crystal & method & remark & barrier along the proposed path, relative to the adsorbed reactant [eV] \\
\hline
the reaction MoOCl2* → MoOCl* + Cl* on Mo(321) & r²SCAN+rVV10//rev-vdW-DF2 & the same calculation in rev-vdW-DF2 missed its lab check; no saddle, as the path falls straight to the products; the top lies below the separated reactants or products & -0.03 \\